Relaxed structures from a DFT study of interstitial F at the prismatic ⟨a⟩ edge dislocation in Zr (P63/mmc)

They can include metastable forms and reference structures, such as a clean host or a free molecule. Learned potentials proposed many of the starting structures, and made any amorphous part.

The defect in the perfect supercell (FZr256), relaxed in PBEsol with the first 38 atoms held:
257
Lattice="25.4644 0 0 12.7322 22.0528 0 0 0 10.2462" pbc="T T T"
Zr 14.324 4.594 0
Zr 14.324 10.108 0
Zr 12.732 12.864 0
Zr 15.915 12.864 0
Zr 20.69 15.621 0
Zr 33.422 15.621 0
Zr 25.464 18.377 0
Zr 28.648 18.377 0
Zr 27.056 21.134 0
Zr 14.324 0.919 2.562
Zr 14.324 6.432 2.562
Zr 14.324 11.945 2.562
Zr 9.549 14.702 2.562
Zr 19.098 14.702 2.562
Zr 23.873 17.459 2.562
Zr 27.056 17.459 2.562
Zr 30.239 17.459 2.562
Zr 25.464 20.215 2.562
Zr 28.648 20.215 2.562
Zr 14.324 4.594 5.123
Zr 14.324 10.108 5.123
Zr 12.732 12.864 5.123
Zr 15.915 12.864 5.123
Zr 20.69 15.621 5.123
Zr 33.422 15.621 5.123
Zr 25.464 18.377 5.123
Zr 28.648 18.377 5.123
Zr 27.056 21.134 5.123
Zr 14.324 0.919 7.685
Zr 14.324 6.432 7.685
Zr 14.324 11.945 7.685
Zr 9.549 14.702 7.685
Zr 19.098 14.702 7.685
Zr 23.873 17.459 7.685
Zr 27.056 17.459 7.685
Zr 30.239 17.459 7.685
Zr 25.464 20.215 7.685
Zr 28.648 20.215 7.685
Zr 6.365 1.84 0.023
Zr 9.549 1.841 0
Zr 19.102 1.841 0
Zr 22.285 1.84 0.021
Zr 11.151 4.597 -0.001
Zr 6.372 7.355 0.01
Zr 22.277 7.355 0.011
Zr 11.143 10.109 0
Zr 17.505 10.11 0
Zr 27.057 10.106 0.023
Zr 22.276 12.873 -0.001
Zr 25.465 12.862 0
Zr 28.65 12.863 0
Zr 31.838 12.872 -0.001
Zr 14.325 15.618 0
Zr 27.057 15.619 0.001
Zr 19.103 18.368 -0.001
Zr 14.325 21.128 0.011
Zr 20.688 21.135 0
Zr 23.872 21.135 0.001
Zr 30.242 21.136 0.001
Zr 33.426 21.136 -0.001
Zr 27.056 4.594 0.056
F 27.057 4.595 2.362
Zr 4.814 0.815 2.561
Zr 23.834 0.817 2.562
Zr 1.59 0.913 2.554
Zr 7.997 0.895 2.563
Zr 11.154 0.918 2.562
Zr 17.493 0.918 2.562
Zr 20.65 0.895 2.562
Zr 3.436 3.523 2.582
Zr 25.209 3.528 2.583
Zr 6.471 3.691 2.562
Zr 9.585 3.678 2.563
Zr 12.741 3.676 2.562
Zr 15.904 3.676 2.562
Zr 19.061 3.678 2.563
Zr 22.174 3.692 2.562
Zr 4.776 6.433 2.555
Zr 7.982 6.437 2.563
Zr 11.152 6.437 2.562
Zr 17.495 6.436 2.562
Zr 20.662 6.438 2.564
Zr 23.867 6.434 2.555
Zr 27.05 6.728 2.582
Zr 6.382 9.208 2.563
Zr 9.553 9.191 2.561
Zr 12.734 9.19 2.561
Zr 15.912 9.19 2.562
Zr 19.092 9.192 2.561
Zr 22.263 9.209 2.564
Zr 25.394 9.276 2.561
Zr 28.714 9.271 2.562
Zr 11.142 11.946 2.561
Zr 17.503 11.947 2.562
Zr 7.967 11.952 2.562
Zr 20.678 11.952 2.562
Zr 23.85 11.977 2.562
Zr 27.055 11.991 2.562
Zr 30.259 11.975 2.563
Zr 12.731 14.698 2.562
Zr 15.915 14.698 2.562
Zr 22.274 14.711 2.562
Zr 25.457 14.714 2.562
Zr 28.653 14.714 2.562
Zr 31.836 14.71 2.562
Zr 11.138 17.446 2.562
Zr 17.507 17.445 2.562
Zr 20.694 17.448 2.562
Zr 33.417 17.448 2.562
Zr 14.323 17.451 2.561
Zr 12.723 20.188 2.564
Zr 15.923 20.189 2.564
Zr 19.113 20.18 2.562
Zr 22.288 20.203 2.562
Zr 31.823 20.203 2.562
Zr 34.997 20.181 2.562
Zr 3.192 1.821 5.137
Zr 6.356 1.846 5.099
Zr 9.549 1.841 5.125
Zr 12.733 1.839 5.125
Zr 15.917 1.838 5.125
Zr 19.103 1.842 5.124
Zr 22.296 1.846 5.098
Zr 25.463 1.823 5.136
Zr 4.793 4.598 5.138
Zr 7.975 4.598 5.137
Zr 11.15 4.597 5.125
Zr 17.499 4.597 5.124
Zr 20.675 4.598 5.138
Zr 23.859 4.6 5.137
Zr 6.368 7.353 5.112
Zr 9.554 7.354 5.126
Zr 12.735 7.354 5.125
Zr 15.915 7.354 5.126
Zr 19.095 7.355 5.127
Zr 22.281 7.354 5.113
Zr 25.453 7.367 5.138
Zr 28.66 7.365 5.138
Zr 7.963 10.11 5.126
Zr 11.144 10.109 5.123
Zr 17.506 10.11 5.123
Zr 20.686 10.111 5.128
Zr 23.862 10.124 5.137
Zr 27.058 10.095 5.099
Zr 30.251 10.121 5.137
Zr 9.553 12.865 5.125
Zr 19.096 12.866 5.126
Zr 22.276 12.872 5.125
Zr 25.464 12.861 5.124
Zr 28.65 12.862 5.125
Zr 31.838 12.871 5.125
Zr 11.143 15.619 5.125
Zr 14.325 15.619 5.123
Zr 17.507 15.618 5.126
Zr 23.873 15.621 5.124
Zr 27.057 15.618 5.122
Zr 30.241 15.621 5.125
Zr 12.734 18.373 5.127
Zr 15.916 18.373 5.127
Zr 19.102 18.369 5.124
Zr 22.282 18.378 5.124
Zr 31.832 18.378 5.125
Zr 35.013 18.37 5.124
Zr 14.326 21.133 5.113
Zr 17.515 21.117 5.137
Zr 20.687 21.134 5.124
Zr 23.871 21.136 5.122
Zr 30.243 21.136 5.123
Zr 33.428 21.135 5.124
Zr 36.601 21.119 5.138
Zr 27.06 4.598 5.205
Zr 1.592 0.902 7.682
Zr 4.793 0.922 7.686
Zr 7.949 0.923 7.683
Zr 11.139 0.916 7.685
Zr 17.508 0.917 7.685
Zr 20.697 0.923 7.681
Zr 23.854 0.922 7.686
Zr 3.15 3.694 7.705
Zr 6.371 3.657 7.687
Zr 9.559 3.675 7.686
Zr 12.735 3.675 7.685
Zr 15.911 3.675 7.684
Zr 19.087 3.675 7.686
Zr 22.274 3.657 7.686
Zr 25.496 3.694 7.704
Zr 4.787 6.439 7.682
Zr 7.948 6.434 7.686
Zr 11.139 6.43 7.685
Zr 17.507 6.431 7.684
Zr 20.698 6.435 7.687
Zr 23.858 6.441 7.682
Zr 27.054 6.394 7.706
Zr 6.362 9.18 7.686
Zr 9.552 9.19 7.684
Zr 12.732 9.189 7.684
Zr 15.914 9.189 7.685
Zr 19.094 9.191 7.685
Zr 22.282 9.18 7.686
Zr 25.476 9.204 7.686
Zr 28.634 9.203 7.688
Zr 7.955 11.945 7.685
Zr 11.141 11.944 7.684
Zr 17.505 11.946 7.685
Zr 20.691 11.945 7.685
Zr 27.055 11.936 7.683
Zr 23.867 11.956 7.686
Zr 30.243 11.954 7.686
Zr 12.732 14.7 7.685
Zr 15.915 14.7 7.685
Zr 22.279 14.706 7.684
Zr 25.466 14.702 7.685
Zr 28.645 14.702 7.685
Zr 31.832 14.704 7.685
Zr 11.14 17.459 7.684
Zr 14.323 17.453 7.685
Zr 17.507 17.459 7.685
Zr 20.692 17.455 7.684
Zr 33.42 17.455 7.684
Zr 12.738 20.221 7.687
Zr 15.908 20.221 7.686
Zr 19.104 20.205 7.686
Zr 22.282 20.217 7.685
Zr 31.83 20.217 7.685
Zr 35.008 20.206 7.686
Zr 3.193 1.822 10.241
Zr 12.733 1.839 10.245
Zr 15.917 1.839 10.245
Zr 25.457 1.823 10.239
Zr 4.793 4.596 10.241
Zr 7.978 4.598 10.236
Zr 17.498 4.597 10.245
Zr 20.673 4.599 10.237
Zr 23.857 4.595 10.239
Zr 9.555 7.354 10.242
Zr 12.736 7.353 10.244
Zr 15.915 7.354 10.244
Zr 19.094 7.354 10.243
Zr 25.456 7.367 10.241
Zr 28.658 7.366 10.241
Zr 7.964 10.111 10.242
Zr 20.687 10.111 10.243
Zr 23.861 10.123 10.235
Zr 30.252 10.123 10.236
Zr 9.553 12.866 10.244
Zr 19.096 12.865 10.244
Zr 11.143 15.619 10.244
Zr 17.506 15.619 10.244
Zr 23.873 15.621 10.245
Zr 30.241 15.621 10.245
Zr 12.733 18.372 10.243
Zr 15.917 18.373 10.243
Zr 22.282 18.378 10.245
Zr 31.832 18.378 10.245
Zr 35.012 18.369 10.245
Zr 17.514 21.116 10.235
Zr 36.601 21.117 10.237
